{"compound": "ordered Rb0.5Li0.5Cl", "space_group": "Cmcm", "system": "neutral missing Li atom (VLi), periodic cell with 48 atoms", "method": "r²SCAN0", "calculated widest DOS gap near the Fermi level E_F [eV]": 4.745, "calculated electronic gap between occupied and empty levels [eV]": 2.682, "total spin moment per cell [Bohr magnetons]": 1, "highest spin moment of any atom [Bohr magnetons]": 0.389}
{"compound": "Bi2AuSr", "space_group": "P4/nmm", "system": "(100) surface plane, 4.7 Å thin film", "method": "DFT (PBEsol)", "surface energy γ [J/m2]": 0.52}
{"compound": "AgPd2Sr5", "space_group": "Fmmm", "system": "neutral native Sr interstitial (Sr_i), periodic cell with 32 atoms", "method": "optB88-vdW", "density of electronic states g(E) within roughly 0.4 eV on either side of the Fermi level [states/eV per atom]": 0.638}
{"compound": "ordered Ge0.5625Si0.4375", "space_group": "Cm", "system": "neutral missing Ge atom (VGe) (site 3 of 9), 48-atom supercell, Si-rich conditions", "method": "rSCAN", "remark": "doubtful: it includes the strain energy of another functional's geometry", "E_form [eV]": 3.37}
{"compound": "epsilon-indium sulfide", "system": "(10-10) surface plane, 3.8 Å thin film", "method": "sX-LDA", "CBM depth below vacuum [eV]": 4.53}
{"compound": "Mo3TaSe6Te2", "space_group": "P1", "system": "neutral missing Se atom (VSe) (site 5 of 6), 24-atom simulation cell, with respect to the elemental phases", "method": "rVV10", "E_form [eV]": 2.54}
{"compound": "Ni7Ir", "space_group": "Fm-3m", "system": "In incorporated on the Ir sublattice (InIr), 1 in every 4 substituted", "method": "rev-vdW-DF2", "remark": "doubtful: it includes the strain energy of another functional's geometry", "substitutional energy [eV]": -0.06}
{"compound": "Bi2In2CuAg", "space_group": "F222", "system": "(110) surface plane, 4.8 Å thin film", "method": "BEEF-vdW", "density of electronic states g(E) within roughly 0.2 eV on either side of the Fermi level [states/eV per atom]": 0.251}
{"compound": "Pt2TaMg", "space_group": "P4/mmm", "system": "(110) surface plane, 12.1 Å thin film", "method": "r²SCAN+SOC", "density of electronic states g(E) within roughly 0.2 eV on either side of the Fermi level [states/eV per atom]": 0.581}
{"compound": "Al3ZnBa", "space_group": "I-4m2", "system": "(100) surface plane, 6.7 Å thin film", "method": "hybrid DFT (HSE06)", "work function Φ [eV]": 3.39}
{"compound": "InZnNiPd", "space_group": "F-43m", "system": "(110) surface plane, 4.3 Å thin film", "method": "DFT (PBEsol)", "surface energy γ [J/m2]": 1.18}
{"compound": "Si7Ge4Sn3", "space_group": "Cm", "system": "neutral Sn-on-Si antisite (site 5 of 7), 42-atom cell, from the pure elements", "method": "DFT (PBEsol)", "E_form [eV]": 0.27}
{"compound": "RhIrLa2B2N2", "space_group": "P-4m2", "system": "(001) surface plane, 7.5 Å thin film", "method": "DFT (PBEsol)", "work function Φ [eV]": 2.06}
{"compound": "V3SrO7", "space_group": "Pmmn", "system": "Mn incorporated on the vanadium sublattice (Mn_V) (10-fold site), 1 in every 12 substituted", "method": "DD-r²SCANH", "calculated widest DOS gap near the Fermi level E_F [eV]": 3.834, "calculated electronic gap between occupied and empty levels [eV]": 3.834, "total spin moment per cell [Bohr magnetons]": 14, "highest spin moment of any atom [Bohr magnetons]": 2.735}
{"compound": "Zn3Ni4Mn2", "space_group": "C2/m", "system": "(001) surface plane, 7.4 Å thin film", "method": "DFT (PBEsol)", "work function Φ [eV]": 4.28}
{"compound": "NbTa2V3C6", "space_group": "P4mm", "method": "optPBE-vdW", "density of electronic states g(E) within roughly 0.4 eV on either side of the Fermi level [states/eV per atom]": 0.488}
{"compound": "Sn2YMg", "space_group": "P4/mmm", "system": "Li incorporated on the Mg sublattice (LiMg), 1 in every 8 substituted", "method": "DFT (r2SCAN)", "substitutional energy [eV]": -0.35}
{"compound": "CuIr4Y2P3", "space_group": "P-4m2", "method": "r²SCAN-L", "density of electronic states g(E) within roughly 0.4 eV on either side of the Fermi level [states/eV per atom]": 0.351}
{"compound": "AlGa7P6As2", "space_group": "Cmm2", "method": "r²SCAN0", "calculated widest DOS gap near the Fermi level E_F [eV]": 2.878, "calculated electronic gap between occupied and empty levels [eV]": 2.878}
{"compound": "Hf2Ti4SiGeO16", "space_group": "Immm", "method": "DFT (PBEsol)", "average electron effective mass [m₀]": 1.29}
{"compound": "Y8Ni", "space_group": "P-62m", "system": "neutral Y vacancy (13-fold site), 27-atom cell, Ni-rich", "method": "hybrid DFT (HSE06)", "remark": "doubtful: it includes the strain energy of another functional's geometry", "E_form [eV]": 1.69}
{"compound": "Zr2N2O", "space_group": "I4/mmm", "method": "DFT (PBEsol)", "c33 [GPa]": 272.9, "c44 [GPa]": 17.67, "polycrystalline Poisson's ratio ν (Hill average)": 0.386, "longitudinal wave velocity of the polycrystalline aggregate [km s⁻¹]": 6.967, "aggregate shear-wave velocity V_S [km s⁻¹]": 3.007, "θ_D from elastic constants [K]": 389.4}
{"compound": "boron monoselenide", "space_group": "Fmm2", "method": "rVV10", "remark": "doubtful", "average electron effective mass [m₀]": 0.37}
{"compound": "Ni5Fe4Mn", "space_group": "P4/m", "method": "DFT (PBEsol)", "net spin moment [Bohr magnetons per atom]": 1.51}
{"compound": "Al2InSb3", "space_group": "Cc", "system": "(010) surface plane, 20.0 Å thin film", "method": "WC", "CBM depth below vacuum [eV]": 4.01}
{"compound": "Hg2ZnSe3", "space_group": "P1", "method": "HSE06+D3(BJ)", "remark": "doubtful: it includes the strain energy of another functional's geometry", "ΔH_mix relative to HgSe (P3221) and ZnSe (P3221) [meV atom⁻¹]": 22.30}
{"compound": "Zr4Ir4SiGe3", "space_group": "Pm", "method": "DFT (r2SCAN)", "mean atomic volume [Å3/atom]": 16.6}
{"compound": "SnAgPd2", "space_group": "Fm-3m", "method": "MACE-MPA-0 (machine-learned potential)", "mean atomic volume [Å3/atom]": 17.3}
{"compound": "YB", "space_group": "Cmcm", "system": "(100) surface plane, 3.5 Å thin film", "method": "DFT (PBEsol)", "calculated electronic band gap [eV]": 0.00}
{"compound": "Ti2Se", "space_group": "C2/m", "system": "(100) surface plane, 13.7 Å thin film", "method": "HISS", "calculated electronic band gap [eV]": 0.00}
{"compound": "Au2CaSi2", "space_group": "Fmmm", "method": "DFT (PBEsol)", "lattice parameter a [Å]": 6.079, "b-axis length [Å]": 6.124, "cell length c [Å]": 10.03, "mass density [g/cm³]": 8.718, "average distance from each atom to its closest neighbor [Å]": 2.592, "average bond length from Si to its 5 closest atoms [Å]": 2.499}
{"compound": "MoW5V6", "space_group": "Immm", "system": "(001) surface plane, 12.9 Å thin film", "method": "hybrid DFT (HSE06)", "work function Φ [eV]": 4.95}